Relaxed structures from a DFT study of Mo(CH2CHCH2)Cp(CO)2 adsorbed on Mo(321) precovered with 10.8 NH per nm²

They can include metastable forms and reference structures, such as a clean host or a free molecule. Learned potentials proposed many of the starting structures, and made any amorphous part.

A slab (C10H28Mo100N18O2), relaxed in rev-vdW-DF2 with the first 45 atoms held:
158
Lattice="13.6343 0 0 -5.9991 12.2436 0 0 0 30" pbc="T T F"
Mo 0 0 6
Mo 2.363 1.36 6
Mo 4.727 2.721 6
Mo 7.09 4.081 6
Mo 9.453 5.442 6
Mo -1.818 6.802 6
Mo 0.545 8.162 6
Mo 2.909 9.523 6
Mo 5.272 10.883 6
Mo 9.271 0.291 6.841
Mo 11.635 1.652 6.841
Mo 0.364 3.012 6.841
Mo 2.727 4.373 6.841
Mo 5.09 5.733 6.841
Mo 7.453 7.093 6.841
Mo -3.818 8.454 6.841
Mo -1.454 9.814 6.841
Mo 0.909 11.175 6.841
Mo 4.908 0.583 7.683
Mo 7.272 1.943 7.683
Mo 9.635 3.304 7.683
Mo -1.636 4.664 7.683
Mo 0.727 6.025 7.683
Mo 3.09 7.385 7.683
Mo 5.454 8.745 7.683
Mo 7.817 10.106 7.683
Mo -3.454 11.466 7.683
Mo 0.545 0.875 8.525
Mo 2.909 2.235 8.525
Mo 5.272 3.595 8.525
Mo 7.635 4.956 8.525
Mo 9.998 6.316 8.525
Mo -1.272 7.677 8.525
Mo 1.091 9.037 8.525
Mo 3.454 10.397 8.525
Mo 5.817 11.758 8.525
Mo 9.817 1.166 9.366
Mo 12.18 2.526 9.366
Mo 0.909 3.887 9.366
Mo 3.272 5.247 9.366
Mo 5.636 6.608 9.366
Mo 7.999 7.968 9.366
Mo -3.272 9.328 9.366
Mo -0.909 10.689 9.366
Mo 1.454 12.049 9.366
Mo 3.091 0.107 10.198
Mo 5.455 1.467 10.198
Mo 7.818 2.828 10.198
Mo 10.181 4.188 10.198
Mo -1.09 5.548 10.198
Mo 1.273 6.909 10.198
Mo 3.638 8.27 10.198
Mo 6.001 9.63 10.198
Mo -5.271 10.991 10.198
Mo 12.385 0.414 11.022
Mo 1.112 1.773 11.022
Mo 3.477 3.133 11.019
Mo 5.84 4.494 11.021
Mo 8.203 5.855 11.022
Mo -3.068 7.214 11.021
Mo -0.704 8.574 11.021
Mo 1.66 9.935 11.02
Mo 4.022 11.296 11.021
Mo 7.999 0.677 11.942
Mo 10.363 2.038 11.94
Mo -0.909 3.396 11.944
Mo 1.455 4.759 11.939
Mo 3.819 6.119 11.94
Mo 6.183 7.479 11.942
Mo 8.546 8.84 11.945
Mo -2.725 10.199 11.938
Mo -0.362 11.559 11.941
Mo 3.666 1.039 12.764
Mo 6.029 2.397 12.764
Mo 8.393 3.758 12.763
Mo 10.756 5.12 12.764
Mo -0.514 6.476 12.763
Mo 1.851 7.839 12.763
Mo 4.212 9.2 12.763
Mo 6.575 10.561 12.76
Mo -4.698 11.922 12.763
Mo 12.951 1.299 13.573
Mo 1.682 2.657 13.553
Mo 4.043 4.017 13.553
Mo 6.407 5.375 13.559
Mo 8.771 6.736 13.56
Mo -2.5 8.094 13.558
Mo -0.133 9.453 13.555
Mo 2.227 10.818 13.557
Mo 4.588 12.181 13.554
Mo 5.898 0.111 14.432
Mo 8.256 1.477 14.438
Mo 10.617 2.843 14.432
Mo -0.654 4.199 14.438
Mo 1.712 5.558 14.437
Mo 4.077 6.918 14.435
Mo 6.444 8.274 14.436
Mo 8.802 9.636 14.439
Mo -2.461 10.988 14.425
N 3.975 0.681 14.849
N 6.873 10.211 14.847
N -4.379 11.573 14.845
N 6.331 2.045 14.854
N 8.695 3.409 14.857
N 11.06 4.774 14.857
N -0.209 6.131 14.855
N 2.156 7.49 14.857
N 4.522 8.849 14.855
N 11.518 1.046 15.014
N 0.273 2.41 15.017
N 2.621 3.775 15.002
N 4.985 5.124 15.008
N 7.353 6.48 15.015
N 9.719 7.844 15.015
N -1.547 9.196 15.009
N 0.81 10.563 15.01
N 3.17 11.928 15.009
H 1.322 0.022 15.541
H 6.494 10.874 15.531
H 3.64 1.339 15.562
H 5.977 2.706 15.555
H 8.345 4.08 15.551
H 10.715 5.444 15.553
H -0.554 6.803 15.55
H 1.811 8.161 15.552
H 4.178 9.521 15.55
H 11.475 0.839 16.018
H 0.35 2.263 16.031
H 2.659 3.536 15.999
H 4.995 4.909 16.013
H 7.377 6.266 16.02
H 9.751 7.622 16.018
H -1.514 8.989 16.015
H 0.832 10.353 16.016
H 3.196 11.716 16.015
H 13.338 0.291 16.902
H -2.841 10.87 17.14
H 7.775 9.954 17.512
O 2.932 2.188 17.774
C 7.298 12.104 17.902
C 7.517 10.737 18.226
C -2.614 11.208 18.157
H -1.735 11.85 18.243
C 2.423 1.299 18.347
C 12.985 0.559 19.111
H -3.56 9.471 19.074
H 12.732 1.613 19.195
C -3.013 10.401 19.252
Mo -4.448 12.1 19.3
C 7.34 10.583 19.63
H 7.444 9.656 20.189
C 7.013 11.853 20.179
C -2.877 10.913 20.567
C 2.082 0.985 20.798
H -2.022 11.545 20.808
H 6.803 12.061 21.225
H -3.277 10.338 21.404
O 2.372 1.677 21.69

A slab (C10H28Mo100N18O2), relaxed in rev-vdW-DF2 with the first 45 atoms held:
158
Lattice="13.6343 0 0 -5.9991 12.2436 0 0 0 30" pbc="T T F"
Mo 0 0 6
Mo 2.363 1.36 6
Mo 4.727 2.721 6
Mo 7.09 4.081 6
Mo 9.453 5.442 6
Mo -1.818 6.802 6
Mo 0.545 8.162 6
Mo 2.909 9.523 6
Mo 5.272 10.883 6
Mo 9.271 0.291 6.841
Mo 11.635 1.652 6.841
Mo 0.364 3.012 6.841
Mo 2.727 4.373 6.841
Mo 5.09 5.733 6.841
Mo 7.453 7.093 6.841
Mo -3.818 8.454 6.841
Mo -1.454 9.814 6.841
Mo 0.909 11.175 6.841
Mo 4.908 0.583 7.683
Mo 7.272 1.943 7.683
Mo 9.635 3.304 7.683
Mo -1.636 4.664 7.683
Mo 0.727 6.025 7.683
Mo 3.09 7.385 7.683
Mo 5.454 8.745 7.683
Mo 7.817 10.106 7.683
Mo -3.454 11.466 7.683
Mo 0.545 0.875 8.525
Mo 2.909 2.235 8.525
Mo 5.272 3.595 8.525
Mo 7.635 4.956 8.525
Mo 9.998 6.316 8.525
Mo -1.272 7.677 8.525
Mo 1.091 9.037 8.525
Mo 3.454 10.397 8.525
Mo 5.817 11.758 8.525
Mo 9.817 1.166 9.366
Mo 12.18 2.526 9.366
Mo 0.909 3.887 9.366
Mo 3.272 5.247 9.366
Mo 5.636 6.608 9.366
Mo 7.999 7.968 9.366
Mo -3.272 9.328 9.366
Mo -0.909 10.689 9.366
Mo 1.454 12.049 9.366
Mo 3.091 0.107 10.198
Mo 5.455 1.467 10.198
Mo 7.818 2.828 10.198
Mo 10.181 4.188 10.198
Mo -1.09 5.548 10.198
Mo 1.273 6.909 10.198
Mo 3.638 8.27 10.198
Mo 6.001 9.63 10.198
Mo -5.271 10.99 10.198
Mo 12.385 0.415 11.023
Mo 1.111 1.773 11.022
Mo 3.477 3.133 11.019
Mo 5.84 4.494 11.021
Mo 8.203 5.855 11.022
Mo -3.068 7.214 11.021
Mo -0.704 8.574 11.021
Mo 1.66 9.935 11.02
Mo 4.022 11.296 11.021
Mo 7.999 0.677 11.942
Mo 10.363 2.038 11.94
Mo -0.909 3.397 11.944
Mo 1.455 4.759 11.94
Mo 3.819 6.119 11.94
Mo 6.183 7.479 11.943
Mo 8.546 8.84 11.945
Mo -2.725 10.199 11.938
Mo -0.362 11.559 11.94
Mo 3.666 1.039 12.763
Mo 6.029 2.397 12.764
Mo 8.392 3.758 12.763
Mo 10.756 5.12 12.764
Mo -0.514 6.476 12.763
Mo 1.851 7.839 12.764
Mo 4.212 9.2 12.764
Mo 6.575 10.562 12.761
Mo -4.698 11.922 12.763
Mo 12.951 1.299 13.573
Mo 1.682 2.658 13.553
Mo 4.043 4.017 13.553
Mo 6.407 5.375 13.559
Mo 8.771 6.737 13.561
Mo -2.5 8.094 13.558
Mo -0.133 9.453 13.555
Mo 2.227 10.818 13.557
Mo 4.588 12.181 13.553
Mo 5.898 0.111 14.431
Mo 8.256 1.477 14.438
Mo 10.617 2.843 14.432
Mo -0.654 4.199 14.438
Mo 1.712 5.558 14.437
Mo 4.077 6.919 14.435
Mo 6.443 8.274 14.437
Mo 8.802 9.637 14.44
Mo -2.461 10.988 14.424
N 3.976 0.681 14.848
N 6.874 10.211 14.849
N -4.379 11.575 14.844
N 6.331 2.045 14.854
N 8.694 3.41 14.856
N 11.06 4.775 14.857
N -0.209 6.131 14.855
N 2.156 7.49 14.857
N 4.521 8.85 14.855
N 11.517 1.047 15.013
N 0.273 2.41 15.017
N 2.621 3.776 15.001
N 4.985 5.124 15.008
N 7.353 6.481 15.015
N 9.719 7.845 15.015
N -1.547 9.196 15.009
N 0.81 10.563 15.01
N 3.17 11.928 15.009
H 1.325 0.023 15.541
H 6.492 10.876 15.53
H 3.641 1.339 15.561
H 5.976 2.705 15.555
H 8.345 4.079 15.551
H 10.715 5.445 15.553
H -0.554 6.803 15.55
H 1.811 8.161 15.552
H 4.177 9.522 15.55
H 11.473 0.84 16.017
H 0.352 2.265 16.031
H 2.662 3.538 15.999
H 4.996 4.908 16.013
H 7.377 6.266 16.02
H 9.75 7.624 16.019
H -1.515 8.991 16.016
H 0.832 10.354 16.016
H 3.197 11.717 16.015
H 13.347 0.321 16.851
H -2.914 10.9 17.117
H 7.655 9.999 17.587
O 2.983 2.204 17.783
C 7.279 12.186 17.868
C -2.681 11.213 18.141
H -1.778 11.82 18.245
C 2.438 1.33 18.346
C 7.429 10.826 18.26
C 12.982 0.711 19.04
H -3.701 9.501 19.025
H -0.857 1.778 19.072
C -3.119 10.407 19.22
Mo -4.487 12.159 19.289
C 7.227 10.748 19.667
C 6.952 12.056 20.15
H 7.28 9.845 20.271
C -2.971 10.893 20.544
C 2.093 1.01 20.793
H -2.093 11.487 20.8
H 12.74 0.08 21.182
H -3.397 10.32 21.369
O 2.415 1.683 21.689

A slab (C10H28Mo100N18O2), relaxed in rev-vdW-DF2 with the first 45 atoms held:
158
Lattice="13.6343 0 0 -5.9991 12.2436 0 0 0 30" pbc="T T F"
Mo 0 0 6
Mo 2.363 1.36 6
Mo 4.727 2.721 6
Mo 7.09 4.081 6
Mo 9.453 5.442 6
Mo -1.818 6.802 6
Mo 0.545 8.162 6
Mo 2.909 9.523 6
Mo 5.272 10.883 6
Mo 9.271 0.291 6.841
Mo 11.635 1.652 6.841
Mo 0.364 3.012 6.841
Mo 2.727 4.373 6.841
Mo 5.09 5.733 6.841
Mo 7.453 7.093 6.841
Mo -3.818 8.454 6.841
Mo -1.454 9.814 6.841
Mo 0.909 11.175 6.841
Mo 4.908 0.583 7.683
Mo 7.272 1.943 7.683
Mo 9.635 3.304 7.683
Mo -1.636 4.664 7.683
Mo 0.727 6.025 7.683
Mo 3.09 7.385 7.683
Mo 5.454 8.745 7.683
Mo 7.817 10.106 7.683
Mo -3.454 11.466 7.683
Mo 0.545 0.875 8.525
Mo 2.909 2.235 8.525
Mo 5.272 3.595 8.525
Mo 7.635 4.956 8.525
Mo 9.998 6.316 8.525
Mo -1.272 7.677 8.525
Mo 1.091 9.037 8.525
Mo 3.454 10.397 8.525
Mo 5.817 11.758 8.525
Mo 9.817 1.166 9.366
Mo 12.18 2.526 9.366
Mo 0.909 3.887 9.366
Mo 3.272 5.247 9.366
Mo 5.636 6.608 9.366
Mo 7.999 7.968 9.366
Mo -3.272 9.328 9.366
Mo -0.909 10.689 9.366
Mo 1.454 12.049 9.366
Mo 3.091 0.107 10.199
Mo 5.455 1.467 10.199
Mo 7.818 2.828 10.198
Mo 10.181 4.188 10.198
Mo -1.09 5.548 10.195
Mo 1.275 6.909 10.197
Mo 3.638 8.27 10.198
Mo 6 9.63 10.199
Mo -5.271 10.991 10.199
Mo 12.384 0.413 11.022
Mo 1.113 1.773 11.022
Mo 3.477 3.133 11.022
Mo 5.84 4.494 11.021
Mo 8.202 5.854 11.021
Mo -3.069 7.215 11.019
Mo -0.705 8.576 11.018
Mo 1.659 9.936 11.02
Mo 4.022 11.296 11.022
Mo 7.999 0.676 11.943
Mo 10.363 2.037 11.942
Mo -0.908 3.397 11.941
Mo 1.456 4.758 11.94
Mo 3.819 6.118 11.942
Mo 6.182 7.479 11.942
Mo 8.544 8.839 11.942
Mo -2.727 10.2 11.941
Mo -0.363 11.56 11.941
Mo 3.667 1.037 12.766
Mo 6.029 2.397 12.765
Mo 8.393 3.758 12.765
Mo 10.755 5.117 12.761
Mo -0.516 6.477 12.75
Mo 1.85 7.84 12.758
Mo 4.212 9.2 12.764
Mo 6.575 10.561 12.765
Mo -4.696 11.92 12.766
Mo 12.952 1.297 13.56
Mo 1.681 2.655 13.559
Mo 4.044 4.015 13.559
Mo 6.408 5.377 13.559
Mo 8.771 6.738 13.558
Mo -2.501 8.097 13.553
Mo -0.137 9.458 13.551
Mo 2.226 10.818 13.56
Mo 4.59 12.179 13.559
Mo 5.894 0.114 14.438
Mo 8.257 1.476 14.437
Mo 10.62 2.838 14.437
Mo -0.65 4.198 14.434
Mo 1.713 5.555 14.431
Mo 4.076 6.917 14.437
Mo 6.44 8.278 14.437
Mo 8.803 9.637 14.438
Mo -2.468 10.997 14.437
N -0.211 6.135 14.83
N 3.972 0.686 14.858
N 6.335 2.047 14.857
N 8.698 3.409 14.856
N 11.062 4.77 14.856
N 2.154 7.491 14.851
N 4.518 8.85 14.856
N 6.882 10.21 14.856
N -4.39 11.57 14.857
N 11.532 1.045 15.012
N 0.262 2.405 15.013
N 2.625 3.765 15.012
N 4.989 5.124 15.012
N 7.353 6.485 15.011
N 9.719 7.844 15.01
N -1.555 9.206 15.003
N 0.805 10.563 15.01
N 3.171 11.926 15.012
H 10.701 5.45 15.535
H -0.558 6.824 15.504
H 1.803 8.177 15.529
H 4.173 9.525 15.548
H 3.627 1.357 15.554
H 5.989 2.717 15.553
H 8.351 4.078 15.553
H 6.537 10.882 15.552
H -4.735 12.24 15.553
H 11.559 0.842 16.019
H 0.29 2.203 16.02
H 2.647 3.557 16.019
H 5.013 4.916 16.018
H 7.379 6.278 16.018
H 9.755 7.642 16.017
H -1.526 8.998 16.009
H 0.807 10.339 16.014
H 3.197 11.723 16.019
H 1.027 6.804 17.467
H -1.58 6.099 17.591
C -1.162 7.045 17.929
C 0.22 7.418 17.864
C 0.338 8.745 18.361
C -1.888 8.154 18.471
H 1.265 9.31 18.456
H -2.963 8.201 18.634
C -0.96 9.199 18.735
H -1.202 10.175 19.15
Mo -0.443 7.282 20.11
C 0.395 5.535 20.286
O 0.889 4.479 20.352
C -1.892 6.313 20.976
H 2.353 7.7 21.051
H 0.698 9.559 21.249
O -2.778 5.726 21.457
C 1.394 7.511 21.537
C 0.469 8.577 21.671
C -0.824 8.302 22.181
H -1.57 9.098 22.187
H 1.406 6.715 22.283
H -0.944 7.552 22.964

A slab (C10H28Mo100N18O2), relaxed in rev-vdW-DF2 with the first 45 atoms held:
158
Lattice="13.6343 0 0 -5.9991 12.2436 0 0 0 30" pbc="T T F"
Mo 0 0 6
Mo 2.363 1.36 6
Mo 4.727 2.721 6
Mo 7.09 4.081 6
Mo 9.453 5.442 6
Mo -1.818 6.802 6
Mo 0.545 8.162 6
Mo 2.909 9.523 6
Mo 5.272 10.883 6
Mo 9.271 0.291 6.841
Mo 11.635 1.652 6.841
Mo 0.364 3.012 6.841
Mo 2.727 4.373 6.841
Mo 5.09 5.733 6.841
Mo 7.453 7.093 6.841
Mo -3.818 8.454 6.841
Mo -1.454 9.814 6.841
Mo 0.909 11.175 6.841
Mo 4.908 0.583 7.683
Mo 7.272 1.943 7.683
Mo 9.635 3.304 7.683
Mo -1.636 4.664 7.683
Mo 0.727 6.025 7.683
Mo 3.09 7.385 7.683
Mo 5.454 8.745 7.683
Mo 7.817 10.106 7.683
Mo -3.454 11.466 7.683
Mo 0.545 0.875 8.525
Mo 2.909 2.235 8.525
Mo 5.272 3.595 8.525
Mo 7.635 4.956 8.525
Mo 9.998 6.316 8.525
Mo -1.272 7.677 8.525
Mo 1.091 9.037 8.525
Mo 3.454 10.397 8.525
Mo 5.817 11.758 8.525
Mo 9.817 1.166 9.366
Mo 12.18 2.526 9.366
Mo 0.909 3.887 9.366
Mo 3.272 5.247 9.366
Mo 5.636 6.608 9.366
Mo 7.999 7.968 9.366
Mo -3.272 9.328 9.366
Mo -0.909 10.689 9.366
Mo 1.454 12.049 9.366
Mo 3.06 0.082 10.163
Mo 5.416 1.446 10.18
Mo 7.805 2.819 10.178
Mo 10.183 4.186 10.207
Mo -1.086 5.531 10.213
Mo 1.293 6.924 10.234
Mo 3.602 8.242 10.23
Mo 5.975 9.6 10.186
Mo -5.291 10.961 10.164
Mo 12.358 0.392 11.011
Mo 1.084 1.756 11.014
Mo 3.455 3.103 11.013
Mo 5.808 4.46 11.04
Mo -0.681 8.578 11.042
Mo 8.213 5.843 11.062
Mo -3.043 7.196 11.065
Mo 1.649 9.94 11.086
Mo 4.009 11.274 11.065
Mo -2.759 10.227 11.839
Mo 7.995 0.713 11.853
Mo 10.416 2.024 11.926
Mo -0.928 3.423 11.899
Mo 1.46 4.793 11.945
Mo 3.86 6.117 11.95
Mo 6.163 7.462 11.896
Mo 8.548 8.849 11.939
Mo -0.365 11.642 11.884
Mo 6.624 10.463 12.643
Mo 3.594 1.007 12.724
Mo 8.404 3.713 12.658
Mo -0.391 6.53 12.733
Mo -4.699 11.851 12.74
Mo 6.05 2.335 12.77
Mo 10.81 4.979 12.847
Mo 4.295 9.147 12.814
Mo 2.03 7.908 13.123
Mo 12.944 1.188 13.5
Mo 1.47 2.694 13.474
Mo 8.683 6.77 13.52
Mo -2.599 8.049 13.528
Mo 4.672 12.007 13.529
Mo 3.955 3.935 13.568
Mo 6.389 5.236 13.602
Mo -0.301 9.545 13.554
Mo 2.212 11.002 13.604
N 4.574 1.99 14.218
N 9.737 3.708 14.248
N 7.127 3.256 14.269
Mo 6.692 8.239 14.338
Mo -2.453 11.023 14.282
Mo 8.638 1.659 14.433
N 10.434 6.285 14.433
N -0.819 7.701 14.42
N 1.423 9.326 14.489
Mo 1.87 5.431 14.568
Mo 5.968 0.328 14.733
Mo -0.604 4.649 14.703
H 4.279 9.182 14.736
N -0.105 2.704 14.879
C 3.963 10.314 14.884
C -4.421 11.497 14.903
Mo 11.288 2.574 15.031
N 2.531 3.566 15.005
N 7.37 6.379 15.046
Mo 4.431 6.698 15.006
N 2.491 7.25 15.031
Mo 7.13 11.103 14.978
H 9.365 4.231 15.059
N 5.04 4.786 15.093
Mo -4.393 9.291 15.124
H 4.449 2.072 15.24
H 6.916 3.287 15.277
N -0.71 10.703 15.275
N 1.829 12.166 15.3
H 10.699 5.938 15.371
H -0.505 7.399 15.352
H 3.01 10.215 15.439
H 1.46 9.188 15.507
C 12.294 0.604 15.571
O 2.353 0.005 15.657
H 0.181 2.442 15.835
H 2.184 7.7 15.902
C 4.928 10.793 15.887
H 2.646 3.229 15.969
H 5.192 4.36 16.016
N 0.541 5.54 16.026
H 7.411 6.122 16.04
N 9.598 1.912 16.06
N -1.926 4.249 16.138
H 5.666 8.797 16.245
C 5.935 9.876 16.332
H -0.596 10.402 16.251
H 2.136 11.943 16.258
N 5.713 1.104 16.389
O 12.089 1.325 16.593
H -1.935 8.095 16.606
H 4.571 11.556 16.584
H 9.446 6.618 16.715
N 4.652 7.012 16.74
C -2.932 8.467 16.814
H 9.734 1.335 16.9
C 9.516 7.687 16.884
H 0.46 5.9 16.985
H -1.688 4.172 17.137
C -3.281 9.812 17.121
C 8.437 8.534 17.236
H -2.617 10.669 17.188
H 6.204 0.937 17.28
H 6.377 10.094 17.311
H 7.421 8.199 17.416
C -4.683 9.857 17.384
H -5.221 10.75 17.696
H 4.701 7.067 17.761
